hybrid DFT (HSE06) run on ordered AgPtAl0.5Ga0.5 (#6) (remark: doubtful: it includes the strain energy of another functional's geometry) finished: mixing enthalpy with respect to Pmc21 Ag4AlGa and Pmc21 Pt4AlGa = -86.76 meV per atom